Relaxed structures from a DFT study of Ti on Zn's site in Zn2SnO4 (P4122)

They can include metastable forms and reference structures, such as a clean host or a free molecule. Learned potentials proposed many of the starting structures, and made any amorphous part.

A periodic cell (O64Sn16TiZn31, charge +2), relaxed in r2SCAN with forces of up to 0.30 eV/Å left:
112
Lattice="6.133 6.133 -8.6148 6.133 -6.133 -8.6148 -6.133 6.133 -8.6148" pbc="T T T"
O 6.037 4.608 -23.654
Zn 4.691 6.129 -23.608
O 4.552 3.202 -21.617
O 4.56 6.079 -21.571
O 7.705 3.211 -21.454
Sn 3.067 4.687 -21.533
Zn 6.131 4.756 -21.531
O 2.933 4.543 -19.454
Sn 7.555 3.069 -19.388
O 6.192 4.573 -19.442
O 2.883 1.549 -19.285
O 6.184 1.562 -19.31
O 9.063 1.579 -19.285
O 2.921 7.715 -19.297
Zn 4.591 4.605 -18.299
O 7.725 0.047 -17.279
O 10.808 0.131 -17.26
O 1.484 2.861 -17.302
O 7.719 2.946 -17.31
O 1.568 6.187 -17.29
O 1.576 9.068 -17.319
O 1.456 0.127 -17.204
O 4.537 0.05 -17.183
Ti 0.002 1.329 -17.231
Zn 6.133 1.357 -17.23
Sn 3.099 1.462 -17.232
Sn 9.158 1.464 -17.237
O 4.565 6.201 -17.17
Sn 3.067 7.569 -17.226
O 4.542 2.944 -17.15
Zn 1.566 4.599 -16.139
Zn 1.548 10.63 -16.101
O -0.028 1.57 -15.267
O 3.201 1.58 -15.181
O 6.079 1.563 -15.15
O 9.382 1.55 -15.181
O 3.204 7.714 -15.158
Zn 4.756 -0.005 -15.067
Sn -1.447 3.099 -15.067
Sn 4.71 3.073 -15.07
Zn 4.756 6.146 -15.076
Zn -1.376 6.153 -15.077
O -0.058 7.716 -15.135
Sn -1.443 9.205 -15.075
O 3.197 -1.574 -14.998
O 6.071 -1.562 -15.018
O 9.34 -1.555 -14.997
O -0.061 4.564 -15.031
O 3.206 4.551 -14.995
O 6.072 4.575 -15.021
Zn 7.68 1.549 -13.991
Zn 1.602 1.561 -13.978
Zn 1.56 7.691 -14.003
O 4.56 -2.928 -12.998
O 4.563 -0.055 -12.977
O -1.574 3.188 -13.023
O 4.558 3.208 -13.006
O -1.575 6.066 -12.983
O 4.572 6.074 -12.964
Sn 3.068 -1.433 -12.925
Zn 6.128 -1.367 -12.926
O 1.56 -0.058 -12.885
O 7.706 -0.067 -12.865
Sn 3.065 4.7 -12.925
Zn 0.003 4.765 -12.921
Zn 6.133 4.753 -12.932
O 1.569 6.077 -12.87
O 7.706 -2.943 -12.821
O 1.571 3.205 -12.85
O 7.712 3.202 -12.846
Zn -1.547 7.68 -11.857
Zn 4.53 7.693 -11.871
Zn -1.56 1.564 -11.819
Zn 4.572 1.556 -11.841
O 2.925 -1.582 -10.854
O -3.208 4.578 -10.853
O 2.933 4.559 -10.851
Sn 7.576 -3.042 -10.774
O 6.192 -1.572 -10.817
Zn 1.374 0.011 -10.772
Zn 7.506 0.018 -10.771
Sn 1.43 3.068 -10.773
Sn 7.574 3.073 -10.774
O 0.059 4.572 -10.829
O 6.225 4.608 -10.809
Zn 1.374 6.128 -10.781
O 0.058 1.571 -10.714
O 2.927 1.582 -10.687
O 6.19 1.582 -10.71
O 6.157 -4.568 -10.583
Zn 4.566 -1.537 -9.708
Zn 4.582 4.5 -9.748
Zn -1.55 4.551 -9.697
O 1.565 0.071 -8.679
O 1.582 2.929 -8.706
O 4.562 0.052 -8.558
Zn -0.002 1.385 -8.615
Sn 3.066 1.436 -8.617
Zn 6.131 1.368 -8.615
O 4.647 -3.274 -8.542
O -1.584 2.931 -8.526
O 4.556 2.937 -8.53
Zn 1.538 -1.525 -7.549
Zn 1.547 4.549 -7.535
O -0.06 1.572 -6.517
O 3.209 1.582 -6.548
Sn -1.433 3.068 -6.458
O 3.196 -1.588 -6.396
Zn 1.558 1.564 -5.411
Sn 3.066 -1.448 -4.319
O 1.572 -0.056 -4.278
Zn 1.438 -0.005 -2.24

A periodic cell (O64Sn16TiZn31, charge +1, atomic moments summing to 0.9 μB), relaxed in r2SCAN with forces of up to 0.21 eV/Å left:
112
Lattice="6.133 6.133 -8.6148 6.133 -6.133 -8.6148 -6.133 6.133 -8.6148" pbc="T T T"
O 6.053 4.596 -23.651
Zn 4.71 6.137 -23.651
O 4.55 3.204 -21.626
O 4.568 6.085 -21.589
O 7.702 3.211 -21.462
Sn 3.071 4.702 -21.538
Zn 6.133 4.761 -21.538
Zn 4.571 7.692 -20.442
O 2.937 4.551 -19.465
Sn 7.552 3.075 -19.394
O 6.189 4.574 -19.445
O 2.901 1.556 -19.302
O 6.182 1.566 -19.323
O 9.046 1.58 -19.296
O 2.922 7.717 -19.295
Zn 4.587 4.591 -18.302
O 1.54 2.882 -17.304
O 7.707 2.936 -17.315
O 1.567 6.184 -17.289
O 1.579 9.07 -17.307
O 4.568 0.038 -17.175
O 1.525 0.108 -17.215
O 10.739 0.106 -17.247
Sn 3.111 1.433 -17.234
Zn 6.132 1.362 -17.23
Sn 9.157 1.434 -17.226
O 4.566 6.195 -17.171
Sn 3.064 7.566 -17.227
O 4.558 2.937 -17.149
Zn 7.675 4.59 -16.162
Zn 1.559 4.588 -16.143
Zn 1.561 10.678 -16.126
O -0.034 1.58 -15.216
O 3.218 1.579 -15.165
O 9.363 1.555 -15.159
O 3.207 7.711 -15.158
Zn 4.764 -0.002 -15.065
O 6.083 1.567 -15.14
Sn -1.459 3.085 -15.072
Sn 4.711 3.074 -15.07
Zn -1.38 6.149 -15.076
Zn 4.755 6.138 -15.076
O -0.057 7.707 -15.139
Sn -1.431 9.202 -15.086
O 3.205 -1.576 -14.988
O 6.073 -1.567 -15.012
O 9.343 -1.564 -15.001
O 3.203 4.55 -14.998
O -0.071 4.557 -15.031
O 6.074 4.574 -15.017
Zn 1.597 1.561 -13.99
Zn 7.686 1.551 -13.991
Zn 1.56 7.692 -14.007
O 4.557 -2.93 -12.995
O 4.564 -0.057 -12.973
O -1.581 3.198 -13.012
O 4.561 3.21 -13.001
O -1.571 6.07 -12.987
O 4.569 6.079 -12.967
Sn 3.064 -1.433 -12.917
Zn 6.129 -1.368 -12.921
O 1.562 -0.054 -12.88
O 7.702 -0.063 -12.861
O 1.573 3.203 -12.852
Sn 3.067 4.7 -12.93
Zn 0.002 4.766 -12.926
Zn 6.13 4.76 -12.923
O 1.568 6.076 -12.875
O 7.711 -2.935 -12.837
O 7.712 3.204 -12.836
Zn -1.555 7.684 -11.857
Zn 4.534 7.694 -11.858
Zn 4.572 1.558 -11.84
O 2.926 4.557 -10.859
Sn 7.59 -3.046 -10.78
O 2.928 -1.582 -10.849
O 6.201 -1.575 -10.817
Zn 1.375 0.004 -10.771
Zn 7.51 0.015 -10.771
Sn 1.431 3.064 -10.775
Sn 7.562 3.067 -10.761
O -3.212 4.569 -10.846
O 0.058 4.565 -10.836
O 6.212 4.595 -10.811
Zn 1.366 6.131 -10.783
O 0.059 1.566 -10.716
O 2.925 1.578 -10.69
O 6.188 1.573 -10.708
O 6.166 -4.554 -10.632
Zn 4.572 -1.545 -9.705
Zn 4.571 4.544 -9.722
Zn -1.549 4.555 -9.697
O 1.564 0.062 -8.676
O 1.577 2.927 -8.704
O 1.564 6.173 -8.673
Ti 6.13 -4.742 -8.615
O 4.564 0.051 -8.559
Zn -0.001 1.377 -8.616
Sn 3.065 1.433 -8.622
Zn 6.133 1.366 -8.616
O 4.592 -3.25 -8.546
O -1.578 2.926 -8.528
O 4.552 2.936 -8.54
Zn 1.547 4.556 -7.536
O 3.209 1.584 -6.553
O -0.061 1.567 -6.516
Sn -1.433 3.066 -6.456
O 3.192 -1.584 -6.382
Zn 1.561 1.56 -5.406
Sn 3.058 -1.431 -4.309
O 1.562 -0.048 -4.258
Zn 1.422 0.003 -2.196

A periodic cell (O64Sn16TiZn31, charge +2), relaxed in r2SCAN with forces of up to 0.18 eV/Å left:
112
Lattice="6.133 6.133 -8.6148 6.133 -6.133 -8.6148 -6.133 6.133 -8.6148" pbc="T T T"
Zn 4.7 6.096 -23.699
O 6.075 4.583 -23.623
O 4.556 3.208 -21.621
O 4.582 6.073 -21.599
O 7.705 3.239 -21.455
Zn 6.097 4.7 -21.525
Zn 4.56 7.689 -20.454
O 2.929 4.56 -19.465
O 6.203 4.577 -19.452
Sn 7.567 3.061 -19.379
O 2.921 1.58 -19.31
O 6.191 1.563 -19.324
O 9.066 1.583 -19.302
O 2.928 7.714 -19.3
Zn 4.566 4.582 -18.31
O 1.546 0.073 -17.255
O 7.704 0.055 -17.284
Sn 3.053 1.433 -17.265
O 1.556 2.914 -17.315
O 7.719 2.928 -17.31
O 1.57 6.196 -17.288
O 1.58 9.058 -17.316
O 10.71 0.067 -17.162
Zn 6.132 1.367 -17.23
Sn 9.198 1.435 -17.232
O 4.568 6.187 -17.175
Zn 0.004 7.506 -17.231
Sn 3.07 7.569 -17.231
O 4.546 0.064 -17.144
O 4.523 2.912 -17.118
Zn 1.551 4.591 -16.173
Zn 1.555 10.686 -16.156
O 9.373 1.569 -15.154
O 3.211 7.71 -15.158
Zn 4.805 -0.041 -15.08
O 3.059 1.606 -15.109
O 6.04 1.563 -15.125
Sn -1.468 3.1 -15.069
Sn 4.719 3.097 -15.074
Zn -1.376 6.148 -15.073
Zn 4.768 6.151 -15.081
O -0.051 7.701 -15.125
Sn -1.429 9.197 -15.076
O 3.214 -1.569 -14.991
O 9.343 -1.576 -14.992
O 0.026 1.587 -14.997
O -0.049 4.548 -15.001
O 3.19 4.535 -14.986
O 6.081 4.582 -15.017
Ti 1.564 1.565 -13.994
Zn 7.686 1.566 -13.991
Zn 1.566 7.687 -14.01
O 4.568 -2.936 -13.011
O 1.589 0.026 -12.997
O 4.543 -0.046 -12.991
O -1.57 3.215 -13.007
O 4.533 3.193 -13.018
O -1.586 6.093 -12.978
O 4.577 6.082 -12.984
Sn 3.101 -1.471 -12.929
Zn 6.142 -1.369 -12.921
Sn 9.197 -1.432 -12.921
O 7.703 -0.05 -12.874
O 1.609 3.057 -12.883
Sn 3.095 4.718 -12.927
Zn -0.046 4.811 -12.912
Zn 6.144 4.769 -12.92
O 1.563 6.04 -12.874
O 7.712 -2.916 -12.843
O 7.709 3.211 -12.841
Zn 4.583 1.56 -11.826
Zn -1.565 7.705 -11.847
O 2.906 -1.54 -10.871
O 0.067 4.547 -10.854
O 2.914 4.522 -10.882
Sn 7.564 -3.054 -10.784
O 6.184 -1.559 -10.829
Zn 7.512 0.008 -10.77
Sn 7.565 3.068 -10.769
O -3.208 4.566 -10.846
O 6.188 4.57 -10.828
Zn 1.377 6.128 -10.766
O 6.201 -4.565 -10.74
Zn 1.383 -0.024 -10.682
O 0.078 1.541 -10.741
O 2.913 1.554 -10.681
O 6.191 1.568 -10.712
Sn 1.432 3.052 -10.73
Zn 4.582 -1.55 -9.69
Zn -1.564 4.569 -9.695
Zn 4.585 4.564 -9.692
Zn 6.113 -4.757 -8.699
O 1.58 2.922 -8.686
O 1.572 0.064 -8.639
O 4.568 0.051 -8.552
Zn -0.002 1.369 -8.606
Sn 3.077 1.435 -8.598
O 4.595 -3.229 -8.51
O -1.566 2.926 -8.538
O 4.559 2.93 -8.531
Zn 1.563 -1.553 -7.528
Zn 1.568 4.567 -7.528
O -0.05 1.566 -6.518
O 3.216 1.582 -6.539
Sn -1.422 3.057 -6.47
O 3.2 -1.564 -6.372
O -0.044 4.552 -6.4
Zn 1.565 1.567 -5.387
Sn 3.055 -1.424 -4.299
O 1.565 -0.05 -4.257
Zn -1.547 1.56 -3.238
Zn 1.376 -0.004 -2.168

A periodic cell (O160Sn40TiZn79, charge +2), relaxed in r2SCAN:
280
Lattice="6.133 12.266 -8.6148 6.133 12.266 8.6148 12.266 -6.133 -8.6148" pbc="T T T"
O 18.368 7.702 -15.261
Zn 16.957 6.128 -14.986
O 16.822 3.213 -13.01
O 16.827 6.078 -12.957
O 16.823 9.314 -13.015
Sn 15.322 4.689 -12.908
O 13.834 6.072 -12.871
Zn 18.396 10.896 -12.908
O 13.852 9.329 -12.842
O 19.963 9.333 -12.85
Zn 16.835 7.69 -11.807
O 15.196 10.678 -10.855
Zn 13.648 0.015 -10.776
Sn 13.695 3.063 -10.766
O 12.323 4.563 -10.825
O 15.191 4.551 -10.846
Zn 13.637 6.126 -10.761
Sn 13.7 9.193 -10.765
Sn 19.83 9.195 -10.768
O 12.329 10.697 -10.827
O 18.453 10.691 -10.826
Zn 19.771 12.259 -10.766
O 12.322 1.56 -10.713
O 15.193 1.573 -10.686
O 12.324 7.696 -10.715
O 15.188 7.704 -10.68
O 18.461 7.693 -10.713
O 18.456 13.824 -10.718
O 21.33 13.847 -10.686
Zn 10.701 4.576 -9.699
Zn 16.84 4.575 -9.69
Zn 10.721 10.685 -9.7
Zn 16.839 10.704 -9.688
O 13.837 0.048 -8.676
O 13.84 2.919 -8.697
O 13.834 6.186 -8.666
O 7.718 9.074 -8.698
O 13.842 9.054 -8.695
O 13.831 12.316 -8.67
O 19.962 12.322 -8.67
O 19.978 15.19 -8.701
Ti 12.265 -4.809 -8.612
O 10.697 0.044 -8.552
Zn 12.266 1.376 -8.614
Sn 15.335 1.436 -8.615
O 10.703 6.188 -8.56
O 16.835 6.19 -8.561
Zn 12.271 7.501 -8.612
Zn 18.4 7.506 -8.612
Sn 9.206 7.56 -8.614
Sn 15.332 7.561 -8.608
O 10.671 12.313 -8.567
O 16.831 12.319 -8.559
O 7.591 12.393 -8.579
Zn 12.282 13.63 -8.609
Zn 18.395 13.639 -8.615
Sn 15.334 13.694 -8.618
Sn 21.461 13.693 -8.617
O 10.693 2.923 -8.534
O 10.689 9.06 -8.529
O 16.82 9.056 -8.529
O 16.82 15.189 -8.533
Zn 13.827 -1.526 -7.519
Zn 7.689 4.571 -7.543
Zn 13.822 4.569 -7.542
Zn 7.69 10.626 -7.475
Zn 13.824 10.698 -7.541
Zn 19.95 10.701 -7.546
Zn 19.942 16.82 -7.537
O 9.381 -4.584 -6.561
O 9.324 13.85 -6.562
Zn 10.891 0.015 -6.452
O 9.345 1.57 -6.547
O 12.21 1.564 -6.516
O 15.475 1.577 -6.543
Sn 10.834 3.068 -6.464
Zn 10.89 6.128 -6.46
Zn 17.024 6.13 -6.464
O 6.077 7.718 -6.52
O 9.338 7.718 -6.546
O 12.208 7.695 -6.513
O 15.478 7.703 -6.536
O 18.338 7.695 -6.511
Sn 4.693 9.203 -6.463
Sn 10.839 9.195 -6.459
Sn 16.967 9.196 -6.46
Zn 10.895 12.262 -6.454
Zn 17.02 12.263 -6.463
O 12.197 13.83 -6.526
O 15.469 13.837 -6.547
O 18.337 13.829 -6.514
O 21.604 13.853 -6.547
Sn 10.842 15.343 -6.456
Sn 16.962 15.33 -6.463
Zn 17.019 18.396 -6.463
Sn 10.815 -3.04 -6.446
O 9.327 -1.596 -6.386
O 12.204 -1.581 -6.411
O 9.337 4.553 -6.378
O 12.211 4.564 -6.403
O 15.476 4.559 -6.375
O 6.041 10.741 -6.426
O 9.336 10.694 -6.381
O 12.204 10.702 -6.409
O 15.471 10.678 -6.372
O 18.341 10.695 -6.4
O 12.208 16.838 -6.41
O 15.469 16.819 -6.38
O 18.338 16.831 -6.407
O 21.61 16.847 -6.384
Zn 7.696 1.557 -5.393
Zn 13.829 1.559 -5.388
Zn 7.697 7.681 -5.386
Zn 13.827 7.684 -5.392
Zn 7.733 13.826 -5.356
Zn 13.828 13.821 -5.389
Zn 19.954 13.816 -5.389
Zn 19.937 19.952 -5.37
O 10.696 -0.069 -4.368
O 4.545 3.2 -4.389
O 10.69 3.202 -4.393
O 16.832 3.213 -4.385
O 4.566 6.074 -4.362
O 10.702 6.071 -4.36
O 10.687 9.345 -4.392
O 16.831 9.331 -4.377
O 10.688 12.213 -4.369
O 16.832 12.201 -4.354
O 10.676 15.468 -4.396
O 16.82 15.473 -4.393
O 10.697 18.338 -4.365
O 16.832 18.34 -4.367
Zn 6.13 -1.374 -4.307
Sn 9.193 -1.435 -4.302
O 7.697 -0.062 -4.257
O 13.827 -0.062 -4.26
Sn 9.2 4.695 -4.308
Sn 15.335 4.699 -4.31
Zn 6.138 4.757 -4.311
Zn 12.267 4.755 -4.309
O 7.701 6.073 -4.254
O 16.849 6.07 -4.338
Sn 9.195 10.833 -4.305
Sn 15.33 10.832 -4.308
Zn 6.128 10.875 -4.291
Zn 12.261 10.895 -4.308
Zn 18.395 10.897 -4.316
O 7.683 12.205 -4.273
O 13.829 12.204 -4.253
Sn 9.196 16.968 -4.308
Zn 12.267 17.026 -4.305
Sn 15.328 16.966 -4.311
Zn 18.392 17.021 -4.306
O 7.707 3.2 -4.225
O 13.851 3.206 -4.222
O 13.842 6.077 -4.243
O 7.703 9.344 -4.233
O 13.85 9.331 -4.22
O 19.972 9.317 -4.209
O 19.965 12.198 -4.246
O 13.837 15.471 -4.228
O 19.978 15.463 -4.225
O 13.832 18.345 -4.25
Zn 16.795 7.688 -3.254
Zn 4.591 1.56 -3.246
Zn 10.706 1.56 -3.236
Zn 4.579 7.692 -3.232
Zn 10.71 7.691 -3.238
Zn 10.71 13.826 -3.228
Zn 16.84 13.831 -3.238
Zn 10.71 19.955 -3.238
Zn 16.846 19.953 -3.236
Zn 7.51 -0.001 -2.154
Sn 7.566 3.061 -2.156
Sn 13.694 3.058 -2.157
O 2.937 4.54 -2.227
O 9.059 4.55 -2.238
O 6.195 4.565 -2.214
O 12.329 4.564 -2.205
O 15.197 4.56 -2.232
Zn 7.514 6.131 -2.156
Zn 13.632 6.125 -2.161
Sn 7.567 9.194 -2.156
Sn 13.688 9.208 -2.159
Sn 19.847 9.228 -2.164
O 6.192 10.696 -2.208
O 9.053 10.693 -2.241
O 12.323 10.706 -2.209
O 15.2 10.676 -2.232
O 18.46 10.688 -2.198
Zn 13.642 12.276 -2.158
Sn 13.698 15.335 -2.156
O 9.052 16.818 -2.243
O 12.323 16.837 -2.209
O 15.189 16.824 -2.24
Zn 13.641 18.401 -2.154
Sn 13.708 21.468 -2.154
O 2.882 1.552 -2.05
O 6.177 1.565 -2.086
O 9.054 1.567 -2.074
O 6.192 7.696 -2.102
O 9.066 7.713 -2.074
O 12.332 7.698 -2.091
Zn 7.507 12.26 -2.147
O 9.055 13.84 -2.078
O 12.323 13.836 -2.102
O 15.194 13.842 -2.073
O 12.323 19.984 -2.094
O 15.198 19.99 -2.067
O 15.206 7.717 -2.049
O 18.427 7.704 -1.963
Zn 16.846 4.496 -1.144
Zn 4.6 4.604 -1.079
Zn 10.701 4.571 -1.083
Zn 10.7 10.714 -1.083
Zn 16.836 10.732 -1.093
Zn 10.703 16.845 -1.084
O 1.479 2.856 -0.069
O 7.702 2.918 -0.085
O 7.701 6.191 -0.057
O 7.713 9.056 -0.087
O 13.867 9.085 -0.08
O 7.701 12.325 -0.053
O 13.832 12.332 -0.06
O 7.709 15.188 -0.085
O 13.844 15.194 -0.085
O 13.832 18.464 -0.055
Sn 3.106 1.453 0.001
O 13.858 6.182 -0.049
O 16.939 6.261 -0.032
Zn 6.138 7.511 0.002
Zn 12.252 7.503 -0.009
Sn 9.202 7.564 -0.003
Sn 15.291 7.586 0.002
Sn 9.202 13.699 -0.006
Zn 12.264 13.65 -0.003
Sn 15.335 13.702 -0.004
Zn 12.267 19.769 -0.001
O 4.531 2.95 0.081
O 4.569 6.197 0.062
O 10.704 6.188 0.05
O 16.917 8.988 0.075
O 4.556 9.062 0.084
O 10.696 9.06 0.077
O 10.702 12.326 0.05
O 10.685 15.198 0.079
O 10.7 18.462 0.056
O 10.682 21.341 0.082
Zn 7.693 4.57 1.068
Zn 7.687 10.702 1.065
Zn 13.801 10.74 1.079
O 6.079 7.706 2.102
O 9.347 7.708 2.067
O 12.22 7.701 2.082
Sn 10.834 9.198 2.147
Zn 10.888 12.269 2.148
O 9.344 13.842 2.067
O 12.206 13.833 2.1
Sn 10.834 15.335 2.147
O 3.196 4.544 2.232
Zn 4.765 6.144 2.158
Sn 4.701 9.201 2.152
O 6.076 10.701 2.208
O 9.337 10.685 2.229
O 12.203 10.702 2.215
O 9.331 16.817 2.239
O 12.204 16.837 2.208
Zn 10.894 18.404 2.153
Zn 7.7 7.685 3.222
Zn 7.699 13.824 3.201
O 10.693 9.336 4.222
Sn 9.207 10.823 4.291
Zn 6.141 10.874 4.291
O 7.703 12.213 4.347
O 10.693 12.209 4.258
Sn 9.203 16.966 4.301
O 7.713 9.344 4.393
O 6.229 10.741 6.427
O 9.056 10.717 6.382
Zn 7.571 12.265 6.375

A periodic cell (O64Sn16TiZn31, charge +2), relaxed in HSE06:
112
Lattice="6.133 6.133 -8.6148 6.133 -6.133 -8.6148 -6.133 6.133 -8.6148" pbc="T T T"
O 6.024 4.599 -23.647
Zn 4.686 6.132 -23.598
O 4.537 3.2 -21.627
O 4.554 6.063 -21.565
Sn 3.062 4.683 -21.524
Zn 6.131 4.741 -21.522
O 7.713 3.206 -21.441
O 2.931 4.533 -19.46
Sn 7.563 3.074 -19.385
O 6.207 4.566 -19.432
O 2.881 1.558 -19.272
O 6.201 1.572 -19.314
O 9.066 1.59 -19.276
O 2.923 7.726 -19.285
Zn 4.595 4.609 -18.302
O 7.736 0.063 -17.275
O 10.813 0.152 -17.269
O 1.484 2.858 -17.307
O 7.736 2.946 -17.319
O 1.571 6.204 -17.286
O 1.586 9.078 -17.323
O 4.528 0.063 -17.187
O 1.451 0.152 -17.194
Zn 6.132 1.361 -17.231
Sn 3.1 1.463 -17.229
Sn 9.164 1.463 -17.234
O 4.558 6.216 -17.177
Sn 3.066 7.577 -17.225
O 4.528 2.946 -17.143
Zn 1.553 4.611 -16.136
Zn 1.542 10.633 -16.088
O -0.04 1.577 -15.274
O 3.197 1.589 -15.187
O 9.383 1.558 -15.191
O 3.199 7.722 -15.167
Zn 4.748 -0.003 -15.069
O 6.063 1.573 -15.149
Sn -1.451 3.093 -15.074
Sn 4.7 3.074 -15.077
Zn 4.747 6.142 -15.08
Zn -1.38 6.153 -15.075
O -0.071 7.724 -15.131
Sn -1.447 9.204 -15.078
O 3.194 -1.583 -14.979
O 9.339 -1.563 -14.98
O 3.199 4.542 -14.989
O -0.077 4.555 -15.03
O 6.056 4.566 -15.03
Zn 7.672 1.546 -13.99
Zn 1.601 1.554 -13.974
Zn 1.555 7.687 -13.998
O 4.549 -2.933 -13.009
O 4.554 -0.072 -12.977
O -1.581 3.183 -13.033
O 4.55 3.205 -13.022
O -1.577 6.053 -12.979
O 4.567 6.06 -12.963
Sn 3.064 -1.44 -12.917
Zn 6.126 -1.379 -12.931
O 1.564 -0.072 -12.884
O 7.709 -0.08 -12.869
Sn 3.067 4.693 -12.93
Zn 6.133 4.74 -12.941
Zn 0.005 4.754 -12.917
O 1.576 6.061 -12.871
O 7.711 -2.95 -12.814
O 1.581 3.2 -12.839
O 7.726 3.2 -12.835
Zn -1.541 7.679 -11.857
Zn 4.53 7.687 -11.873
Zn -1.555 1.557 -11.816
Zn 4.576 1.554 -11.849
O 2.932 -1.591 -10.858
O -3.208 4.57 -10.867
O 2.937 4.55 -10.868
Sn 7.582 -3.04 -10.774
O 6.208 -1.578 -10.818
Zn 1.384 0.009 -10.767
Zn 7.511 0.02 -10.772
Sn 1.442 3.066 -10.771
Sn 7.578 3.071 -10.77
O 0.078 4.562 -10.823
O 6.239 4.598 -10.816
Zn 1.383 6.13 -10.778
O 0.075 1.578 -10.718
O 2.932 1.59 -10.68
O 6.202 1.591 -10.717
O 6.171 -4.556 -10.574
Zn 4.589 4.5 -9.76
Zn 4.578 -1.522 -9.712
Zn -1.545 4.557 -9.699
O 1.572 0.083 -8.671
O 1.59 2.935 -8.712
Ti 6.132 -4.805 -8.616
O 4.559 0.071 -8.561
Zn -0.001 1.395 -8.616
Sn 3.066 1.444 -8.622
Zn 6.132 1.386 -8.616
O 4.647 -3.275 -8.54
O -1.592 2.935 -8.521
O 4.545 2.945 -8.524
Zn 1.536 -1.524 -7.546
Zn 1.543 4.557 -7.534
O 3.208 1.593 -6.562
O -0.077 1.578 -6.514
Sn -1.444 3.065 -6.462
O 3.2 -1.6 -6.387
O -0.08 4.563 -6.409
Zn 1.554 1.556 -5.417
Sn 3.069 -1.45 -4.323
O 1.577 -0.07 -4.283
Zn 1.443 0 -2.25

A periodic cell (O64Sn16TiZn31, charge +1, net moment 1 μB), relaxed in HSE06 with forces of up to 0.12 eV/Å left:
112
Lattice="6.133 6.133 -8.6148 6.133 -6.133 -8.6148 -6.133 6.133 -8.6148" pbc="T T T"
O 6.039 4.582 -23.65
Zn 4.708 6.132 -23.663
O 4.542 3.203 -21.635
O 4.558 6.065 -21.59
Zn 6.134 4.747 -21.538
O 7.713 3.205 -21.448
Zn 4.577 7.685 -20.447
O 2.941 4.543 -19.473
Sn 7.566 3.071 -19.39
O 6.206 4.565 -19.437
O 2.905 1.568 -19.285
O 6.199 1.575 -19.33
O 9.053 1.586 -19.29
O 2.928 7.722 -19.289
Zn 4.592 4.591 -18.301
O 7.705 0.062 -17.281
O 1.558 2.899 -17.315
O 7.722 2.934 -17.324
O 1.574 6.204 -17.284
O 1.588 9.071 -17.319
O 1.539 0.112 -17.22
O 4.56 0.06 -17.181
O 10.725 0.111 -17.243
Sn 3.098 1.438 -17.227
Zn 6.132 1.376 -17.231
Sn 9.169 1.438 -17.232
O 4.558 6.21 -17.178
Sn 3.065 7.576 -17.229
O 4.543 2.935 -17.139
Zn 7.673 4.59 -16.161
Zn 1.555 4.596 -16.143
Zn 1.552 10.689 -16.131
O -0.05 1.587 -15.21
O 3.211 1.585 -15.171
O 9.357 1.566 -15.175
O 3.203 7.718 -15.169
Zn 4.754 -0.001 -15.067
O 6.065 1.575 -15.133
Sn -1.466 3.084 -15.069
Sn 4.697 3.07 -15.074
Zn -1.387 6.146 -15.075
Zn 4.748 6.136 -15.077
O -0.073 7.714 -15.132
Sn -1.443 9.203 -15.083
O 3.202 -1.586 -14.978
O 9.335 -1.573 -14.986
O 3.2 4.544 -14.986
O -0.084 4.553 -15.034
O 6.058 4.564 -15.025
Zn 1.583 1.555 -13.989
Zn 7.681 1.553 -13.99
Zn 1.554 7.688 -14.003
O 4.549 -2.933 -13.009
O 4.558 -0.075 -12.969
O -1.587 3.192 -13.022
O 4.551 3.205 -13.015
O -1.579 6.057 -12.979
O 4.561 6.063 -12.966
Sn 3.064 -1.442 -12.919
Zn 6.131 -1.382 -12.922
Sn 9.2 -1.445 -12.921
O 1.57 -0.071 -12.882
O 7.71 -0.076 -12.868
Sn 3.067 4.691 -12.928
Zn 6.13 4.747 -12.925
Zn 0 4.752 -12.925
O 1.573 6.059 -12.878
O 7.717 -2.941 -12.827
O 1.582 3.2 -12.838
O 7.721 3.203 -12.826
Zn -1.551 7.686 -11.856
Zn 4.548 7.688 -11.858
Zn 4.577 1.555 -11.845
O 2.93 -1.588 -10.861
O 2.928 4.547 -10.869
O -3.204 4.56 -10.861
Sn 7.597 -3.047 -10.782
O 6.214 -1.579 -10.813
Zn 1.383 0.004 -10.77
Zn 7.518 0.013 -10.772
Sn 1.44 3.065 -10.773
Sn 7.574 3.07 -10.764
O 0.073 4.558 -10.829
O 6.224 4.581 -10.812
Zn 1.376 6.132 -10.78
O 0.073 1.574 -10.721
O 2.929 1.586 -10.679
O 6.204 1.581 -10.716
O 6.182 -4.545 -10.637
Zn 4.576 -1.535 -9.705
Zn -1.545 4.563 -9.695
Zn 4.578 4.555 -9.717
O 1.572 0.076 -8.669
O 1.584 2.931 -8.712
Ti 6.131 -4.71 -8.616
O 4.556 0.072 -8.563
Zn -0.001 1.388 -8.616
Sn 3.065 1.443 -8.62
Zn 6.132 1.381 -8.616
O 4.573 -3.232 -8.534
O -1.586 2.93 -8.52
O 4.543 2.937 -8.527
Zn 1.543 4.564 -7.538
O 3.204 1.589 -6.56
O -0.075 1.574 -6.512
Sn -1.442 3.066 -6.459
O 3.19 -1.591 -6.373
O -0.075 4.559 -6.404
Zn 1.554 1.552 -5.401
Sn 3.063 -1.444 -4.311
O 1.572 -0.068 -4.257
Zn 1.423 -0.002 -2.185
